We ran r²SCAN+rVV10 on the reaction HBr(g) → Br(surface) + 1/2 H2(g) on Br adsorbed on clean Cu(111), coverage 18.2 nm⁻² (surface area of 0.66 nm² per cell) (remark: this method missed its lab check; a lower structure may exist; a rebuilt layer, which a real surface needn't reach) and found that its average ΔE of reaction over the coverage range from zero to the present coverage is -0.68 eV.
When the reaction Si-O + CH3OH → Si-OCH3 + H-O of one molecule with one Si-O bond in amorphous SiO2 with one OH group to six Si (modelled as Si36O75H6) (at one 1.62 Å bond picked as typical, with the attacked Si bonded to 4 O, and the leaving O to 2 Si at an angle of 128° to the bond) is calculated with r²SCAN on r²SCAN+rVV10 geometries (remark: barely checked against measurements; the glass is a bond-switching model; probably about 0.2 eV too low, to judge by coupled cluster on molecules; the highest of 2 saddles; a higher saddle may lie on the way), the ETS (vs. free gas + empty glass) is 1.92 eV and the activation energy Ea from the lowest-energy pre-reaction state at the bond is 1.70 eV.
We ran DFT-r2SCAN on a Zn atom (bonded to 5 O; 2.77 Å from the defect) at an O vacancy (charge +2; the missing O was bonded to 2 Ga and 2 Zn; nearest metals Ga at 2.2 Å, Ga at 2.4 Å, Zn at 2.5 Å, Zn at 2.8 Å and Ga at 3.4 Å) in amorphous ternary oxide containing gallium and zinc in a mole ratio of 5 to 1 (remark: such values missed their lab check; a learned potential made the glass) and found that its ⁶⁷Zn C_Q is -9.9 MHz and its EFG tensor asymmetry is 0.78.
We ran r²SCAN+rVV10 on P21/c Hf0.5Zr0.5O2 co-doped with 6.25% Al on the cation sublattice and 3.12% H on the anion sublattice (zero stress, one Hf15Zr15Al2O62H2 special quasirandom structure (SQS)) (remark: not checked against measurements) and found that its Hill-averaged bulk modulus is 192 GPa and its Hill-averaged shear modulus is 93 GPa.